1. SiO2 [P42/mnm], (001) surface, rutile-type structure, 16.0 Å slab, with a stepped cut in a cell of 5.92 × 5.92 Å, for the O atom 1.39 Å below the outermost atom: r²SCAN (remark: may depend on the slab's thickness) Bader effective charge Q -1.60 e, shortest oxygen-silicon distance 1.606 Å
2. Si vacancy with added 4 H near the interface of pseudomorphic Si0.5Ge0.5 on Si(001), 3.4 Å into the Si from interface 1: r²SCAN (remark: one site in one model; not checked against measurements) E_bind(4 H) referenced to free atoms, positive for binding, q = 0 for both initial and final states 12.19 eV, binding energy of 4 H atoms with respect to free atoms, positive for bound, Fermi level at the Si0.5Ge0.5 valence-band edge 12.19 eV, binding energy of 4 H atoms with respect to free atoms, positive for bound, Fermi level at the middle of the Si0.5Ge0.5 band gap 11.95 eV, binding energy of 4 H atoms with respect to free atoms, positive for bound, Fermi level at the Si0.5Ge0.5 conduction-band edge 11.53 eV
3. monoclinic ZrO2 [P21/c], Sc on Zr's site next to a vacancy of O, charge 0, spin 1/2, on the O site with 3 Zr at a mean 2.09 Å, about C1 symmetry, nucleus: Zr with 6 O at 2.04 to 2.26 Å, with the most spin: HSE (remark: hardly checked against measurements for such a metal; the orbital term is left out, and may be large; the isotropic part lacks core polarization) anisotropic component (A∥ − A_iso)/2 of the ⁹¹Zr hyperfine tensor -14.9 MHz
4. amorphous In-Zn oxide (In:Zn = 5:1), In atom (with a share of the trapped electrons; neighbours O at 2.08, 2.08 and 2.15 Å; nearest metal In at 2.97 Å; 2.36 Å from the defect) at an O vacancy holding one H (charge -1; as H on metal; the missing O was bonded to 4 In; nearest metals In at 1.7 Å, In at 2.4 Å, In at 2.4 Å, In at 2.8 Å and Zn at 3.4 Å): r²SCAN (remark: not checked against measurements; a learned potential made the glass; metals trap two of the electrons, and in HSE06 such forms are almost never as stable as charge +1; without the cell's charged background, about 0.2 eV higher per unit of positive charge; with the core hole its sign may differ) initial-state chemical shift of the In 1s binding energy from its mean in the defect-free film 0.31 eV, initial-state indium 1s core-electron binding energy minus that of the same atom without the defect 0.46 eV